DFT results

Within r2SCAN ΔSCF, the V(Ga)-V(N) associate in wurtzite GaN (P63mc, #186) (charge -2, atom: N with 3 Ga at 1.85 to 1.86 Å, 2.1 Å from the defect) (remark: such values missed their lab check) is found to have a change in nitrogen 1s binding energy from its perfect-crystal value of -2.16 eV, an initial-state term of ΔEB(N 1s) (defective minus perfect crystal) of -2.17 eV and a final-state contribution to the N 1s core-level shift relative to the perfect crystal of 0.01 eV.
A C atom (in C3H9Si; bonded to 3 H and Si; one of 3 alike) of the adsorbed product of the step O-H* + SiMe3(NMe2) → O-SiMe3* + HNMe2 on hydroxylated cubic bixbyite Y2O3(111) (3.1 bridging OH/nm²) (coverage 0.52 per nm²) was studied in r2SCAN+rVV10 (remark: the product may have lower forms), where its C-H bond distance equals 1.09 Å, its C-Si bond distance equals 1.87 Å and its height h above the top non-H atom of the adsorbate-free slab equals 2.7 Å.